Computed values

[r2SCAN ΔSCF on r2SCAN+rVV10 geometries] partially F-terminated AlN(0001) (three F to every four top Al atoms), surface Al atom (bonded to F and 3 N; 1.7 Å below the adsorbate-free surface's top heavy atom) beside intact adsorbed BCl3, coverage 1.00 per nm² (remark: its lab check passed, but had no case like this; the slab has an unscreened polarization field; a bond of the surface opens): final-state relaxation term in BE(Al 2p3/2) − BE(substrate Al 2p3/2) = 0.41 eV